Calculations on bis(ethylcyclopentadienyl)ruthenium adsorbed on a full inhibitor layer of (3-aminopropyl)triethoxysilane (bound by APTES + H* → SiC7H18NO2* + C2H6O; 1.4 per nm²) on amorphous SiO2 with 4.1 OH per nm² (1.45 nm² cell) with optB88-vdW//r2SCAN+rVV10 (remark: not checked against measurements; one patch of a glass that a learned potential made; the slab has a lower form) yield a molecular adsorption energy, E(surface + molecule) − E(surface) − E(molecule) of -1.12 eV.